Simulation summary

Crystal & Symmetry & System & experiment & Functional & Remark & Calculated band gap [eV] \\
\hline
AgAlSe2 & P-4m2 & +2.4% biaxial strain in the (001) plane & unstrained AgAlSe2 (chalcopyrite, I-42d): band gap = 2.55 eV & M06-SX & - & 1.89 \\
indium disilicate & C2/m & - & - & HSE06 hybrid DFT & - & 4.74 \\
Mg3VO4 & Cmmm & - & - & HSE06 hybrid DFT & not the ground state & 2.20 \\
WSi & P213 & - & - & HSE12s & - & 0.00 \\
GaAl3P2Sb2 & P-4m2 & +2% uniaxial strain along [001] & - & DSH & - & 1.56 \\
Li3NbS3Te & R3m & - & - & HSE06 hybrid DFT & - & 3.08 \\
Sn5GeSi3C3 & P31m & - & - & HSE06 hybrid DFT & - & 0.00 \\
LaRu2SiAs & I4mm & - & - & HISS & - & 0.00 \\
La2GaSn2Ge & P-6m2 & - & - & r2SCAN meta-GGA & - & 0.00 \\
HfPd2Al & P4/mmm & - & HfPd2Al (L2_1, Fm-3m): band gap = 0 eV (a metal, no gap) & DFT-LDA & - & 0.00 \\
CuInSiS4 & I-4 & -1% biaxial strain in the (001) plane & - & HSE06 hybrid DFT & - & 2.84 \\
BaAuO4 & P-1 & on the lattice of BaCuO4 & - & TASK & - & 1.03 \\
Cs2Hg3Pb2S8 & P-1 & - & - & HSE06 hybrid DFT & - & 2.00 \\
AlN & F-43m & - & band gap = 5.34 eV (zincblende) & PBE0 & - & 5.28 \\
NbMoW2 & P4/mmm & - & - & r2SCAN meta-GGA & - & 0.00 \\
Rb2PdF5 & P4/mmm & at 2.5 GPa & - & SOGGA & - & 0.00 \\
HgZn5Te6 & P3m1 & - & - & PBE0 & - & 1.99 \\
Al3BP4 & R3m & - & - & HSE06 hybrid DFT & - & 1.85 \\
TaNbW10 & P-1 & - & - & HISS+SOC & - & 0.00 \\
K3GeSe3 & C2/m & -2.4% biaxial strain in the (010) plane & - & evGW@r2SCAN & - & 4.17 \\
hafnium oxide & Pca21 & +1% uniaxial strain along [100], other dimensions held & unstrained HfO2 (phase not stated): band gap = 6.07 eV & optPBE-vdW & - & 4.37 \\
CaScLiS3 & C2/m & - & - & DFT (PBEsol) & - & 1.11 \\
orthorhombic cesium lead bromide & - & -1.6% uniaxial strain along [010] & - & HSE06 hybrid DFT & - & 3.80 \\
RhGaS & Pmn21 & +2% uniaxial strain along [010] & - & HSE06 hybrid DFT & - & 0.79 \\